DFT results

With PBEsol+D3(BJ), we obtain for the point defect Sr_Ba in CuBaGe3 in I4mm, no. 107 (sublattice concentration 1/5) a density of electronic states g(E) within roughly 0.4 eV on either side of the Fermi level of 0.281 states/eV per atom. With TASK, we obtain for Al3Ga2P5 in Imm2 a calculated E_g of 2.4 eV. With DFT (r2SCAN), we obtain for Zn3SeTe2 in P6_3mc, no. 186 a volume per atom of 27 Å^3/atom. With v2-sregTM, we obtain for MoWTaP3 in Pmm2, no. 25 a density of electronic states g(E) within roughly 0.4 eV on either side of the Fermi level of 0.366 states/eV per atom. With hybrid DFT (HSE06), we obtain for the point defect Li_i⁰ in A-type Pm2O3 (Pm-rich limit, 30-atom supercell) (remark: doubtful: it includes the strain energy of another functional's geometry) a defect formation enthalpy ΔH_f of 2.2 eV. With DFT (PBEsol), we obtain for Zr4Fe2Pt2SbAs3 in C2 a formation energy per atom of -0.9 eV/atom. Calculations on the (110) surface of ZnCu4Mg5 in P4/mmm, no. 123 (film thickness 8.8 Å) with optPBE-vdW (remark: doubtful: it includes the strain energy of another functional's geometry) yield a surface energy per unit area of 0.9 J/m^2. With DFT (r2SCAN), we obtain for Cu4FeSeS3 in Cm, no. 8 a density ρ of 5.195 g cm⁻³, an average nearest-neighbor distance of 2.294 angstrom, a cell parameter a of 7.652 angstrom, a lattice parameter b of 7.580 angstrom, a lattice parameter c of 6.548 angstrom and an interaxial angle β in the conventional cell of 125.3 degrees. Calculations on the point defect S_Te in Pd3Te4 in Fd-3m, no. 227 (dopant: S, 3.12%) with hybrid DFT (HSE06) yield a density of electronic states g(E) within roughly 0.4 eV on either side of the Fermi level of 0.425 states/eV per atom. Calculations on Ca substituting for K in K2Na2ThO4 in C2/m (1 in 6) with DFT (r2SCAN) yield a cell parameter a of 12.41 angstrom, a lattice parameter b of 3.687 angstrom, a lattice parameter c of 8.822 angstrom, an avg. dopant–NN distance (5 neighbors) of 2.560 angstrom and a relative variation of the volume per atom of -1.563 %. With DFT (r2SCAN), we obtain for the (11-20) surface of LaY4Se5 in R-3m (4.0 Å film) a density of electronic states g(E) within roughly 0.2 eV on either side of the Fermi level of 0.827 states/eV per atom. With hybrid DFT (HSE06), we obtain for VScP2O8 in C2/m, no. 12 a maximum spin magnetic moment on a single atom of 1.876 μ_B. With PET-OMat-S+D3(BJ) (machine-learned potential), we obtain for Ti3Br2Cl4 in P1, no. 1 an incompressibility of 33 GPa. With DFT (r2SCAN), we obtain for Cu4HfZrTe6 in Cm a density of electronic states g(E) within roughly 0.4 eV on either side of the Fermi level of 0.087 states/eV per atom. Calculations on the point defect v_Ga⁰ (next to 1 Ga, 1 Ir and 7 Sc) in Ga3IrSc3 in C2/m, no. 12 (supercell of 42 atoms) with mBEEF yield a density of electronic states g(E) within roughly 0.4 eV on either side of the Fermi level of 0.676 states/eV per atom. With hybrid DFT (HSE06), we obtain for the (001) surface of ThPt2 in I4/mmm (14.3 Å film) a density of electronic states g(E) within roughly 0.2 eV on either side of the Fermi level of 0.265 states/eV per atom.